DFT results

- β-Si3N4(0001) slab with 6.0 NH2 and 6.0 NH surface sites per nm², reaction N-H* + Ti(OMe)4 → N-Ti(OMe)3* + MeOH (first ligand exchange), 1.50 nm² cell: r2SCAN+rVV10 saddle-point distance R(H···O) of the bond formed in the reaction 1.19 angstrom, saddle-point distance R(Ti···N) of the bond formed in the reaction 2.06 angstrom, saddle-point distance R(N···H) of the bond broken in the reaction 1.31 angstrom, saddle-point distance R(Ti···O) of the bond broken in the reaction 2.21 angstrom, lower limit of the transition-state imaginary vibrational frequency 920 cm-1
- monoclinic HfO2 (P2_1/c), Sn_Hf–Y_Hf center, charge +1, spin 1, about C1 symmetry, nucleus: O with 3 Hf at 2.15 to 2.20 Å and 1 O at 2.25 Å, 4.55 Å from the atom with the most spin: r2SCAN on HSE06 geometries (remark: in a test radical the isotropic part was over 25% off the all-electron value) ¹⁷O hyperfine coupling (Axx + Ayy + Azz)/3 -41.8 MHz, anisotropic part b of the ¹⁷O hyperfine interaction (A∥ = a_iso + 2b) -44.0 MHz
- Co (P63/mmc), free-standing 1.19 nm thick (0001) film, 6 atomic layers, with 9.6 N atoms/nm² adsorbed in an ordered layer on the top face, 300 K, current along [11-20]: PBEsol (remark: not checked against measurements) ballistic conductance per unit width G/W 14.3 G₀/nm, ballistic conductance per unit cross-sectional area 0.931 ×10¹⁵ S/m², ballistic conductance per unit area normalised by its bulk value 0.834, electrical conductivity normalized to the bulk value for the same constant relaxation time 0.599, majority-spin fraction of the ballistic conductance 44 %
- cubic diamond (C), Be_C–Mg_C center, charge -2, atom: Be with 6 C at 1.61 to 1.95 Å and 1 Mg at 1.92 Å, part of the defect: PBEsol ΔSCF on r2SCAN geometries (remark: such values missed their lab check, which had only other elements; one k-point can split like atoms by about 0.3 eV) Be 1s core-level binding energy shift relative to substitutional Be on the C site in charge state -2 4.10 eV
- MoS2 (molybdenum sulfide), recoiling S atom, 2H polytype, bonded to 3 Mo, 150-atom cell at 0 K, at r2SCAN+rVV10's lattice, kicked along [0.8 -1 0.2 -0.14], 60° from pointing at a bonded neighbour, on a line that passes 1.4 Å from the S atom 2.8 Å ahead, one trajectory after a recoil of 13.1 eV: HSE06 on r2SCAN geometries (remark: not checked against measurements) highest potential energy of any trajectory frame, referenced to the ideal crystal 10.81 eV
- diamond cubic Si, point defect Mg_Si, charge -2: PBEsol (partly with r2SCAN force constants) + T-matrix (remark: not checked against measurements) ν_res, lowest resonant scattering frequency of phonons, sharp or broad, from phase shifts 2.4 THz
- indium gallium oxide (amorphous, 3 In per 1 Ga), O atom (bonded to 3 In; 3.56 Å from the defect) at interstitial H (charge -1; as H on metal; nearest metals Ga at 1.6 Å, In at 2.4 Å, In at 3.1 Å, In at 3.3 Å and Ga at 3.6 Å): r2SCAN (remark: such values missed their lab check; a learned potential made the glass; usually not the lowest form at this charge; includes a lasting rearrangement of the glass) NQCC C_Q for ¹⁷O 5.31 MHz, quadrupolar asymmetry 0.49
- gas-phase reaction In(NMe2)3 → InH(NMe2)2 + MeN=CH2: transition-state theory on PBE0-D3(BJ) (remark: not checked against measurements) log10 of the HPL rate constant k∞ in s⁻¹ at 300 °C -1.0, log10 of the HPL rate constant k∞ in s⁻¹ at 400 °C 1.2
- amorphous InGaZnO_x (In/Ga/Zn molar ratio 2/1/2), Ga atom (bonded to 4 O; 2.70 Å from the defect) at interstitial H (charge -1; as H on metal; nearest metals In at 1.8 Å, In at 2.2 Å, Ga at 2.7 Å, Zn at 2.8 Å and Ga at 2.9 Å): LAK on r2SCAN geometries (remark: such values missed their lab check; a learned potential made the glass; usually not the lowest form at this charge) nuclear quadrupole coupling constant C_Q of ⁷¹Ga 21.2 MHz
- amorphous InGaZnO_x (In/Ga/Zn molar ratio 3/2/1), O atom (neighbours Ga at 1.95 Å (which has 4 O), Zn at 2.04 Å (4 O), In at 2.20 Å (5 O), In at 2.29 Å (7 O); 2.91 Å from the defect) at an O vacancy holding one H (charge -1; as H on metal; the missing O was bonded to 1 In, 1 Ga and 2 Zn; nearest metals Ga at 1.8 Å, Zn at 1.8 Å, In at 2.4 Å, Zn at 2.4 Å and Ga at 2.6 Å): LAK ΔSCF on r2SCAN geometries (remark: not checked against measurements; a learned potential made the glass; it may ionize in a larger cell; metals trap two of the electrons, and in HSE06 such forms are almost never as stable as charge +1; without the cell's charged background, about 0.2 eV higher per unit of positive charge) XPS chemical shift ΔEb of the O 1s level relative to its mean in the defect-free film 0.05 eV
- reaction Ru(cymene)(chd)(g) + 5 CH3CH(CH3)OH(g) → Ru(s) + 5 CH3C(CH3)O(g) + 8 C2H4(g), chd: 1,3-cyclohexadiene, cymene: p-cymene: optB88-vdW//rev-vdW-DF2 (remark: this method missed its lab check, putting depositions too far uphill) E_elec(products) − E_elec(reactants) 6.15 eV, Gibbs free energy of reaction at 200 °C and 1 bar partial pressure of each gas -0.82 eV, Gibbs free energy of reaction at 300 °C and 1 bar partial pressure of each gas -2.10 eV, Gibbs free energy of reaction at 400 °C and 1 bar partial pressure of each gas -3.36 eV
- adsorbate-free monoclinic ZrO2(-111) surface, ordered monolayer of the phosphonic acid C6H2F5O3P (R-PO(OH)2 → RPO3H* + H*, R = pentafluorophenyl, H* on a surface anion), 2.25 molecules per nm², 1 per cell: rev-vdW-DF2 (remark: this kind of calculation missed its lab check; protons moved, so the layer isn't quite the equation's product) coating thickness t (highest atom of the surface before coating to highest atom of the monolayer, H ignored) 7.3 angstrom